First-principles data

Crystal & Space group & Functional & Result \\
\hline
Zr$_3$N$_2$ & #160 & r²SCAN+rVV10 & ΔH$_f$ -1.62 eV/atom \\
KY2NbO6 & R3 & PBEsol & elastic constant C$_{33}$ 151.6 GPa; elastic constant C$_{44}$ 43.42 GPa; VRH Poisson's ratio 0.315; aggregate compressional wave velocity V$_P$ 6.179 km/s; S-wave velocity of the polycrystalline material 3.213 km/s; θ$_D$^el 439.6 K \\